Compound, Symmetry, System, Theory, Remark, Result
diamond cubic Si, -, "C substitutional paired with N in an interstitial position (C_{Si}–N_{i}), lowest formation energy configuration for each q", HSE06 hybrid DFT, a charge isn't stable at this strain, "formation energy shift for q = -1 at EF = EV under -2% in-plane biaxial strain on (001), energetically preferred orientation -380 meV; formation energy shift for q = -1 at EF = EV under +2% in-plane biaxial strain on (001), energetically preferred orientation 28 meV"
gaseous CBr, -, name: bromomethylidyne radical, binary-encounter-Bethe (BEB) theory on Hartree-Fock orbitals with an ωB97M-V threshold, not checked against measurements, Maxwell-averaged electron ionisation rate coefficient ⟨σv⟩ at Te = 2 eV 1.9e-16 m³/s; Maxwell-averaged electron ionisation rate coefficient ⟨σv⟩ at Te = 3 eV 1.4e-15 m³/s; Maxwell-averaged electron ionisation rate coefficient ⟨σv⟩ at Te = 5 eV 8.8e-15 m³/s; Maxwell-averaged electron ionisation rate coefficient ⟨σv⟩ at Te = 10 eV 4.3e-14 m³/s
single Y adatom on a free-standing pristine 1T-PtS2 monolayer, -, at its adsorption site, r²SCAN+rVV10, -, Bader charge on the Y atom 1.89 e; Hirshfeld spin moment of Y 0.02 Bohr magnetons; net spin magnetization 1 Bohr magnetons; closest Y–S distance 2.52 Å; closest Y–Pt distance 2.83 Å
a-InGaZnO (In:Ga:Zn = 4:2:3), -, "O atom (bonded to 2 In, 1 Ga and 1 Zn; 2.72 Å from the defect) at an O vacancy holding two H (charge 0; as two H on metals; the missing O was bonded to 3 In and 1 Zn; nearest metals Zn at 2.1 Å, In at 2.2 Å, In at 2.3 Å, In at 2.5 Å and Zn at 3.1 Å)", r2SCAN meta-GGA, such values missed their lab check; a learned potential made the glass, electric quadrupole coupling constant C_Q of the O-17 nucleus -2.02 MHz; η (EFG) 0.62
dissociation of adsorbed SiF2N(CH3)2 into SiFN(CH3)2* and F* on Si-terminated Mo3Si(110), -, -, optB88-vdW//rev-vdW-DF2, not checked against measurements, reaction energy at infinite separation of the adsorbed species 0.47 eV
dissociation of BHN(C(CH3)(NCH3))(CH3)* into BN(C(CH3)(NCH3))(CH3)* and H* on Cu(111), -, -, harmonic transition-state theory on rev-vdW-DF2, this method missed its lab check on barriers, "log10 k_fwd (s⁻¹) at 200 °C 11.4; log10 k_fwd (s⁻¹) at 300 °C 11.9; log10 k_fwd (s⁻¹) at 400 °C 12.2; log10(k_rev/s⁻¹) at 300 °C, per site at unit coverages 10.6"
amorphous InGaZnO4 of low density (5.24 g/cm³), -, "O atom (bonded to 1 In, 1 Ga and 1 Zn; 2.86 Å from the defect) at interstitial H (charge -1; as H on metal; nearest metals Zn at 1.7 Å, Zn at 1.8 Å, In at 3.1 Å, In at 3.4 Å and Zn at 3.7 Å)", LAK on r²SCAN geometries, such values missed their lab check; a learned potential made the glass; the structure isn't a minimum in HSE06; usually not the lowest form at this charge; includes a lasting rearrangement of the glass, electric quadrupole coupling constant C_Q of the O-17 nucleus 4.04 MHz
"single phosphorus atom on a perfect, unsupported monolayer of hexagonal BN", -, at the saddle point for passage through the sheet, HSE06-D3(BJ) on r²SCAN+rVV10 geometries, bonds of the sheet break open; the guest pulls one of the sheet's atoms from its place, "total magnetic moment μ_tot (spin contribution) 1 Bohr magnetons; theoretical electronic bandgap at the Gamma point (periodic sheet, 72 atoms) 1.77 eV"
Re-doped 2H-WSe2 monolayer (free-standing) with Re replacing W and a neighbouring adsorbed H atom, -, -, dielectric-dependent range-separated hybrid r²SCAN, the same atoms are lower as another defect; such values missed their lab check, (+2/+1) thermodynamic transition level above the valence band edge 0.12 eV; (+2/+1) thermodynamic transition level below the conduction band edge 2.46 eV; defect level ε(+2/+1) with respect to the vacuum level -5.65 eV; (+1/0) thermodynamic transition level above the valence band edge 0.69 eV; (+1/0) thermodynamic transition level below the conduction band edge 1.88 eV; defect level ε(+1/0) with respect to the vacuum level -5.07 eV
the gas-phase dissociative ionization e⁻ + NbFCl2 → NbCl2⁺ + F + 2 e⁻, -, -, r²SCAN-D4//ωB97X-D3(BJ), not checked against measurements, thermochemical onset at 0 K 13.89 eV
beta-SiC, -, "Ru substitutional on Si (RuSi), neutral defects at 1e20 cm⁻³", PBEsol (partly with r²SCAN force constants) + T-matrix and Boltzmann transport, "the same calculation in r2SCAN missed its lab check; from a small supercell, whose images affect the defect strongly", average phonon-defect scattering rate at 2 THz due to force-constant changes only 0.043 ns⁻¹; average phonon-defect scattering rate at 3 THz due to force-constant changes only 0.26 ns⁻¹; average phonon-defect scattering rate at 4 THz due to force-constant changes only 1.1 ns⁻¹; average phonon-defect scattering rate at 6 THz due to force-constant changes only 35 ns⁻¹; average phonon-defect scattering rate at 8 THz due to force-constant changes only 110 ns⁻¹; average phonon-defect scattering rate at 12 THz due to force-constant changes only 58 ns⁻¹
"tetragonal ZrO2:Sn (P42/nmc, Sn at 3.12% of cations)", -, "zero stress, one Zr31SnO64 special quasirandom structure (SQS)", DFT (PBEsol), the same calculation in r2SCAN+rVV10 missed its lab check, relative energy (polar Pca2_1 phase = 0) 24.9 meV per formula unit
non-crystalline SiO2 with 4.1 surface OH groups per square nanometer, -, "reaction Ru(dmbd)(CO)3 → Ru(dmbd)(CO)2* + CO (Ru(dmbd)(CO)3 = tricarbonyl(2,3-dimethylbutadiene)ruthenium) at a full inhibitor layer of acetic acid (bound by AcOH + OH* → C2H3O2* + H2O; 3.4 per nm²), less one molecule per cell,, A = 1.45 nm², P = 10 Pa", transition-state theory on ωB97M-V//r²SCAN+rVV10, not checked against measurements; one patch of a glass that a learned potential made; the slab has a lower form; with estimated vibrations, "lg(k/s⁻¹) for the reaction starting from the adsorbed state, 250 °C -2.1"
Ti(NH)I(ads) → Ti(NH)(ads) + I(ads) on TiN(100) with mixed N/Ti termination, -, -, rev-vdW-DF2, this method missed its lab check; the top lies below the separated reactants or products, activation energy from the adsorbed reactant 1.24 eV
ZrHfO4, Pc, "Mg substitutional on Hf paired with an O vacancy (MgHf–VO), polar orthorhombic phase, Hf and Zr in alternate (001) planes, charge -2, on the O site with 2 Hf at 2.13 to 2.25 Å and 2 Zr at 2.13 to 2.26 Å, atom: O with 2 Zr at 2.06 to 2.22 Å, 1 Hf at 2.21 Å and 1 Mg at 2.22 Å, 2.2 Å from the defect", HSE06 ΔSCF on r²SCAN geometries, such values missed their lab check, O 1s BE shift referenced to the same crystallographic site in the pristine host -0.80 eV; O 1s binding energy minus its site-averaged value in the defect-free lattice -0.55 eV
"fluorinated MgO(111), with 13.1 bridging F per nm²", -, "O atom (bonded to O and 3 Mg of the surface) of adsorbed atomic O, coverage = 1.09/nm2", HSE06 ΔSCF on r²SCAN+rVV10 geometries, "its lab check passed, but had no case like this; a bond of the surface opens", O 1s core-electron binding energy (CEBE) from the adsorbate-free substrate's vacuum level on a scale anchored to one measured line 538.84 eV; binding energy offset of the oxygen 1s photoemission peak from the substrate's own peak 2.18 eV
Heusler InAu2Y, -, DFT-r2SCAN optimised crystal structure, PBEsol + Boltzmann transport with a constant relaxation time, the same calculation in r2SCAN missed its lab check on Hall coefficients for a constant mean free path; the mean Hall coefficient's sign depends on the scattering that is assumed, "ordinary Hall effect (OHE) coefficient at 295 K (weak field, negative for electrons) 0.020 ×10⁻¹⁰ m³/C"
gaseous RuHF2⁺, -, "triplet, cation of: difluorohydridoruthenium", r²SCAN-D4//ωB97X-D3(BJ), -, Eel(quintet) − Eel(triplet) 0.04 eV
NiP, Pbca, -, optB88-vdW//rev-vdW-DF2, not checked against measurements, ΔHf (from solid Ni and black phosphorus) -0.4 eV per atom
reaction H2* → 2 H* on Al/Sc-terminated Al3Sc(111) precovered with 13.8 N per nm², -, surface cell area 1.16 nm², RPBE//rev-vdW-DF2, the surface itself rearranges; counts from the reactant's rearranged layer; the layer is metastable; it binds differently on the clean surface, "ΔEa,app (covered − clean), with gas-phase reference states 0.56 eV"
non-crystalline TiO2 with 4.1 surface OH groups per square nanometer, -, "bis(ethylcyclopentadienyl)ruthenium adsorbed on a full inhibitor layer of aniline (bound by aniline + OH* → C6H6N* + H2O; 2.7 per nm²), less one molecule per cell,, A = 1.46 nm², P = 10 Pa", transition-state theory on r²SCAN+rVV10, not checked against measurements; one patch of a glass that a learned potential made; with estimated vibrations, "log10 of the equilibrium fractional coverage by the intact molecule at 250 °C, ignoring reactions -4.3"
dissociation of gaseous ReOCl2⁺ into ReOCl and Cl⁺, -, -, ωB97M-V//ωB97X-D3(BJ), not checked against measurements; a ground state's spin is unsure, dissociation energy at 0 K 8.11 eV
the reaction HCl* + O* → OH* + Cl* on Si-terminated C54-TiSi2(111), -, -, harmonic transition-state theory on optB88-vdW//rev-vdW-DF2, the same calculation in rev-vdW-DF2 missed its lab check on barriers; a lower minimum lies just before the saddle, "log10(kf/s⁻¹) at 200 °C, per site at unit coverages 12.3; log10(kf/s⁻¹) at 300 °C, per site at unit coverages 12.2; log10(kf/s⁻¹) at 400 °C, per site at unit coverages 12.1"
bare NiAl(110), -, "Cl atom (bonded to 2 Al and Ni of the surface) of reacted SOCl2 (split into OS (on Al and Ni) and 2 × Cl (on Al and Ni)), coverage 1.08 per nm²", RPBE ΔSCF on r²SCAN+rVV10 geometries, "its lab check passed, but had no case like this; other products may be lower", "Cl 2p3/2 BE (vs. EF, one-point calibration to experiment) 198.79 eV"